DFT results

With HSE06 ΔSCF on r²SCAN+rVV10 geometries, we obtain for a surface Hf atom (bonded to 6 O, and to Cl of the adsorbate; 1.9 Å below the adsorbate-free surface's top heavy atom; one of 2 alike) beside intact adsorbed BCl3 on hydroxylated monoclinic HfO2(-111) surface (2.3 terminal OH/nm², 2.3 bridging OH/nm²) (coverage 0.76 per nm²) (remark: its lab check passed, but had no case like this; a bond of the surface opens; less sure for a transition metal in a compound) a Hf 4f7/2 chemical shift referenced to the substrate's own Hf 4f7/2 line of 0.09 eV.